Calculations on Y-doped Σ9 (221)[1-10] symmetric tilt grain boundary in bcc Mo (A = 0.89 nm² per solute) with r2SCAN (remark: not checked against measurements) yield a solute segregation energy at the fracture surface, lowest-energy site of both surfaces, relative to a substitutional site in bulk Mo (negative means attraction to the surface) of -3.64 eV.
With r2SCAN+rVV10, we obtain for the ligand transfer F* + SiF2Cl2 → Cl* + SiF3Cl, which hands Cl to a top La atom (originally bonded to 9 F) on LaF3 (0001) (1.33 nm² surface cell) (remark: this method missed its lab check on barriers; a higher saddle may lie on the way; other bonds change too) an intrinsic barrier from the adsorbed state of 0.47 eV.
Calculations on the reaction Ga* + F* + HI(g) → GaI* + HF(g) at a top Ga atom (originally bonded to 3 N and 3 F) on GaN(0001):F (3 F per 4 top Ga) (1.40 nm² surface cell) with rev-vdW-DF2//r2SCAN+rVV10 (remark: not checked against measurements; the polar slab has an unscreened field) yield an energy of reaction for ligand uptake of -0.88 eV.
Calculations on wet-etch cleavage of the Si-C bond of SiF3-CF3 by F⁻ in water (cluster stand-in for an as-deposited or plasma-exposed low-k film) (3 added explicit waters, c(etchant) = 1 mol/L, along the associative path) with ωB97M-V/C-PCM//B3LYP-D4 (remark: this method missed its lab check) yield a ΔG‡(25 °C, largest rise from reactants or any earlier minimum) of 114.3 kJ/mol and a lg(k/s⁻¹) per bond from Eyring theory at 25 °C and c(etchant) = 1 mol/L of -7.2.
With HSE06, we obtain for substitutional vanadium on the zirconium site in monoclinic zirconia (charge +2, spin 1/2, about C1 symmetry, nucleus: O with 3 Zr at 2.15 to 2.22 Å and 1 O at 2.42 Å, with the most spin) (remark: a lower, rearranged state exists) a ¹⁷O isotropic hyperfine coupling constant of -49.9 MHz, a ¹⁷O anisotropic hfi parameter (A∥ − a)/2 of -119 MHz, a CQ(¹⁷O) of -12.7 MHz, an electric field gradient asymmetry parameter of 0.03, a site spin magnetisation (Voronoi-cell integration) of 0.773 electrons and a s-projected spin magnetization within the atom's PAW sphere of 0.012 electrons.
With PBEsol, we obtain for random substitution of silicon by aluminum in titanium disilicide [Fddd] (9% of Si sites, equivalent to 6.2 per 100 total lattice sites) a N(EF) of 0.43 states/(eV atom).
With HSE06, we obtain for Fe(Mg) in ordered Mg0.5Zn0.5O [Pmc21] (ordered compound, μi set to the pure elements) (remark: a hybrid suits this metal reservoir poorly; not checked against measurements) a defect formation energy E^f for a mid-gap Fermi level of 1.37 eV, a most stable charge state with the Fermi level at midgap of 1 e, an E_form at the VBM (q = +1) of -0.57 eV and an E_form at the VBM (q = 0) of 2.46 eV.
With ωB97X-D3(BJ), we obtain for the transition state of the gas-phase protolysis Rh(EtCp)(cod) + CH3OH → Rh(CH3O)(cod) + EtCpH (singlet path; EtCpH: 1-ethylcyclopentadiene, cod: 1,5-cyclooctadiene) a breaking rhodium–carbon bond distance of 2.36 Å, a MBO of the breaking Rh–C bond of 0.60, a breaking hydrogen–oxygen bond distance of 1.39 Å, a MBO of the breaking H–O bond of 0.25, an interatomic distance R(Rh-O) of the incipient bond of 2.03 Å and a Mayer bond order of the forming Rh-O bond of 0.40.
Calculations on Al on Hf's site next to a vacancy of O in monoclinic HfO2 [P21/c] (on the O site with 3 Hf neighbours at a mean 2.08 Å, net spin 0 μB at charge +1 and 1 μB at charge 0) with HISS (remark: such values missed their lab check) yield a vertical emission energy for radiative capture of an electron by the defect in charge state +1 of 0.45 eV and a vertical excitation energy from the defect level to the CBM, initial charge state 0 of 2.94 eV.
Calculations on the third TS in the oxidation of the Zn-S linkage of Zn(OH)(H2O)2-SH (cluster model of ZnS) by Br2 in water (3 further explicit waters, etchant at 1 mol/L, multistep oxidation; at this point: Zn-Br forms) with B3LYP-D4/C-PCM (remark: the vibrations don't confirm a saddle) yield a length of the Zn–S bond to the leaving group of 2.275 Å, an imaginary frequency (absolute value) of 29 cm⁻¹, a zinc–bromine separation along the forming bond of 3.174 Å and a ∠(forming bond, bond to LG) of 70 deg.
With harmonic transition-state theory on rev-vdW-DF2, we obtain for the surface reaction HCOOH* → COOH* + H* over Ru(10-15) in the presence of 1.8 adsorbed acac groups per nm² (1.69 nm² cell, acac: acetylacetonate) (remark: this method missed its lab check on clean surfaces' barriers; any barrier to entering the layer is left out; the saddle is mainly another motion than the bond's breaking) a log10(reaction probability per collision from the gas) at 300 °C, site blocking by the layer ignored of 0.0.
Calculations on O vacancy near the amorphous La2O3/amorphous HfO2 interface (z = 0.5 Å into a-La2O3 (z = 0 at interface 1), bonding neighbors: 1 Hf, 3 La) with HSE06 (remark: one site in one model; a lower structure may be missing; this method missed its lab check) yield a (+2/+1) charge transition level above the a-La2O3 VBM of 3.34 eV, a thermodynamic transition level (+2/+1), energy below the conduction band minimum of amorphous La2O3 of 1.39 eV, a (+2/+1) charge transition level above the a-HfO2 VBM of 4.02 eV and a thermodynamic transition level (+2/+1), energy below the conduction band minimum of amorphous HfO2 of 1.53 eV.
Calculations on the gas-phase dissociation Ti(NH2)3(NMe2)⁺ → Ti(NH2)3 + NMe2⁺ (rearranged) with ωB97M-V//ωB97X-D3(BJ) (remark: not checked against measurements; unsure, as CCSD(T) disagrees) yield a D(0 K) of 1.64 eV.
Calculations on a C atom (bonded to 2 H, N and C) of intact adsorbed EtNH2 on bare, unpassivated (110) NiAl (1.08 nm⁻² coverage) with RPBE ΔSCF on r2SCAN+rVV10 geometries (remark: not checked against measurements; the hole is probably overscreened in this small cell) yield a core-level C 1s binding-energy shift (relative to C bonded to 2 H, N and C in gaseous EtNH2, after adding the adsorbate-free surface's work function) of -0.55 eV.
Calculations on the etch step (*Ge)2GeCl2 → the surface without it + GeCl2(g) (GeCl2 leaving; once the site has reacted with 1 HCl) on germanium (100) surface in the 2×1 reconstruction with one hydrogen atom at each end of every dimer (1.28 nm² surface cell) with r2SCAN+rVV10 yield a Δμ⊥ per cell (outward positive, post-step minus pre-step surface, any gas product gone) of 0.18 e Å.
Calculations on a Zn atom (neighbours O at 1.91, 1.97, 2.01 and 2.12 Å; nearest metal Ga at 3.08 Å) in amorphous Ga-Zn oxide (Ga:Zn = 2:1) (defect-free, quenched sample 5) with HSE06 ΔSCF on r2SCAN geometries (remark: not checked against measurements; a learned potential made the glass) yield a zinc 2p core-level binding energy minus its mean value in the film without defects of -0.18 eV.
With HSE06 on r2SCAN geometries, we obtain for an O atom (bonded to 3 In and 1 Zn; 3.23 Å from the defect) at interstitial H (charge +1; as a hydroxyl; nearest metals Zn at 2.4 Å, Zn at 2.5 Å, Zn at 2.6 Å, Zn at 2.7 Å and In at 2.7 Å) in non-crystalline In-Zn oxide of metal composition In:Zn = 1:2 (remark: such values missed their lab check; a learned potential made the glass; the sign means little, as η is near 1) a C_Q(¹⁷O) of -1.64 MHz.
With r2SCAN+rVV10, we obtain for B3-type GaN with cation-site occupancies of 8.33% Sr and 8.33% Si (σ = 0, single SQS configuration, Ga40Sr4Si4N48) (remark: not checked against measurements) a cell length a of 4.543 Å.
Calculations on an F atom (bonded to Mo; accepting 2 H bonds from N) of intact adsorbed MoF6 on (0001) surface of β-Si3N4 with OH and NH coverages of 6.0 and 6.0 nm⁻² (0.67 nm⁻² coverage) with r2SCAN on r2SCAN+rVV10 geometries (remark: the surface is metastable, as it has a lower form; a bond of the surface opens; less sure, as electrons probably drifted into a level that the hole pulls down) yield a Bader charge of F with the core hole (hole charge included) of 0.00 e and an increase in the adsorbate's Bader electron population with the core hole (an overestimate of the charge transfer) of 0.21.
Calculations on the recoil ejection of TiF from the surface of initially clean TiN(100) in which N is replaced by 3 F, 1.4 per square nanometre (outward normal kick, whole TiF moiety, anchored by 4 Ti-N and 1 Ti-F bonds, Ti 1.79 Å below the highest atom, 0.71 nm² cell, 0 K) with r2SCAN (remark: not checked against measurements) yield a frozen-geometry removal energy E_rem of neutral TiF of 7.15 eV.
Calculations on the reaction SbH2* → SbH* + H* (decomposition of an adsorbed fragment; the group's H moves to a surface Si atom that is three or more bonds from its site, and its Sb atom bonds to a surface Si atom that is bonded to its site) at the two atoms of one dimer (Si-SbH2 and Si-H) on Si(001) 2×1 surface without co-adsorbates (2.36 nm² surface cell) with r2SCAN+rVV10 (remark: not checked against measurements; a bare dimer is flat rather than buckled in some state) yield a ΔrE of -0.36 eV and a ΔE to the best-site product found of -1.37 eV.
Calculations on an H atom (neighbours In at 1.76 Å (which has 4 O), In at 2.23 Å (5 O); nearest O at 2.58 and 2.93 Å) at an O vacancy holding one H (charge +1; as H on metal; the missing O was bonded to 2 In and 1 Ga; nearest metals In at 1.8 Å, In at 2.2 Å, Ga at 2.8 Å, In at 3.2 Å and In at 3.6 Å) in amorphous mixed oxide of indium, gallium and zinc in the atomic proportions 10:1:1 with HSE06 on r2SCAN geometries (remark: such values missed their lab check, which had only other elements; a learned potential made the glass) yield a nuclear quadrupole coupling constant C_Q of ²H of 0.057 MHz and a quadrupolar asymmetry parameter ηQ of 0.20.
With r2SCAN molecular dynamics, we obtain for the recoil ejection of N from the surface of bare β-Mo2N(001) (momentum imparted along the outward normal to the topmost atom, N, held to the surface by 5 N-Mo bonds, 1.44 nm² surface cell at 0 K) (remark: not checked against measurements) a recoil energy at the ejection threshold of 8.52 eV and a threshold recoil energy divided by the unrelaxed removal energy of 1.03.
Calculations on the protonolysis reaction Al(CH3)2(OH)(g) + H2O(g) → Al(CH3)(OH)2(g) + CH4(g) with ωB97X-D3(BJ) yield a ΔS‡(298 K, 1 bar) relative to separated reactants on the singlet surface of -154.3 J/(mol K) and a zero-point vibrational energy contribution to the enthalpy of activation from separated reactants along the singlet path of 0.2 kJ/mol.